Calculated properties

compound  space group  system  method  remark  result
tetragonal TiTaN₂  I4₁/amd  -  r²SCAN+rVV10 on rescaled r²SCAN geometries  -  enthalpy of formation -1.56 eV atom⁻¹
hydroxylated α-cristobalite SiO₂(101) (single silanols, 4.9 OH/nm²)  -  band of the Si-O stretch of OH bonded to Si and Sn (one mode per cell) at the reacting site after the step Sn-O-H* + HfCl4 → Sn-O-HfCl3* + HCl (earlier: SnCl4 binds at O-H and loses Cl as HCl, then H2O replaces the grafted group's Cl with OH, releasing HCl (three times)), computational cell 1.6 nm² in area  GGA-PBEsol  not checked against measurements; the product may have lower forms; less sure, as it couples to atoms that were held  IR intensity per cell with the field normal to the surface 11 km/mol